| Compound | Space group | System | Theory | Remark | Energy relative to the ferromagnetically initialized state [meV per Fe atom] |
|---|---|---|---|---|---|
| NaFeSn$_2$O$_6$ | C2/c | ↑↓↑↓ spin stacking of (001) planes | LDA | doubtful: it includes the strain energy of another functional's geometry | -89.95 |
| spinel ZnFe2O4 | Fd-3m | no spin | PBE+U | doubtful: it includes the strain energy of another functional's geometry | 2349 |